We ran MEAM (force field) on Co7Mn (P4/mmm) (+3% biaxial strain parallel to (001), zero out-of-plane strain) and found that its strain energy is 22.87 meV atom⁻¹ and its mean in-plane stress σ_∥ (positive = tensile) is 10.25 GPa. When Al3Ga2PSb4 (R3m) (biaxial ε_∥ = +1%, (0001) plane) is calculated with PBEsol, the strain energy is 1.878 meV atom⁻¹ and the mean in-plane stress σ_∥ (positive = tensile) is 1.164 GPa. When ordered Sn0.75Si0.25C (P-43m) (biaxial ε_∥ = +0.5%, (001) plane) is calculated with PET-OMat-S (machine-learned potential), the strain energy is 0.583 meV atom⁻¹ and the mean in-plane stress σ_∥ (positive = tensile) is 1.255 GPa. We ran MACE-MPA-0 (machine-learned potential) on Pb2NbTiO6 (P4/mmm) (+2% uniaxial strain along [110]) and found that its strain energy is 2.757 meV atom⁻¹ and its uniaxial normal stress (compression negative) is 3.354 GPa. When Ga6In2Te3Se5 (P3m1) (+2.4% [1-100]/[0001] shear strain) is calculated with SevenNet-0+D3(BJ) (machine-learned potential), the strain energy is 0.294 meV atom⁻¹ and the τ_shear is 0.138 GPa. We ran PET-OMAD-S (machine-learned potential) on ordered NbAs0.5P0.5 (Cm) (uniaxial [100] strain of -1%) and found that its strain energy is 0.893 meV atom⁻¹ and its uniaxial normal stress (compression negative) is -1.699 GPa. When SnGe2SiO8 (C2/m) (biaxial ε_∥ = -1%, (001) plane) is calculated with MACE-MPA-0 (machine-learned potential), the strain energy is 2.410 meV atom⁻¹ and the mean in-plane stress σ_∥ (positive = tensile) is -3.923 GPa. We ran PET-OMat-S (machine-learned potential) on spinel tin nitride (Fd-3m) (+3.6% [110]/[001] shear strain) and found that its strain energy is 6.941 meV atom⁻¹ and its τ_shear is 4.594 GPa. When CrLiNaO4 (Cmcm) (+6.75% [001]/[100] shear strain) is calculated with optB88-vdW, the strain energy is 5.317 meV atom⁻¹ and the τ_shear is 2.000 GPa. We ran PBEsol on MgGaInO4 (R3m) (biaxial ε_∥ = +3%, (0001) plane) and found that its strain energy is 15.89 meV atom⁻¹ and its mean in-plane stress σ_∥ (positive = tensile) is 7.158 GPa. We ran rigid-ion Morse (force field) on ordered Ge0.5Si0.5O2 (Cmmm) (biaxial ε_∥ = -0.75%, (001) plane) and found that its strain energy is 1.536 meV atom⁻¹ and its mean in-plane stress σ_∥ (positive = tensile) is -3.748 GPa. We ran PBEsol on CdMg4O5 (I-4m2) (+1.6% biaxial strain in the (001) plane) and found that its strain energy is 1.421 meV atom⁻¹ and its mean in-plane stress σ_∥ (positive = tensile) is 1.031 GPa.